crystal & space group & system & method & work function [eV] \\
\hline
Y₂IrNi(010) & #38 & 7.7 Å film & HSE06 & 3.23 \\
Fe₂CoPtNi₂(110) & #99 & 7.3 Å film & r²SCAN & 4.72 \\
Au₂Cu₈Si(100) & #12 & 12.7 Å film & r²SCAN & 4.64 \\
Rh2B & Pnnm & (001) surface, 9.4 Å film & PBEsol & 5.13 \\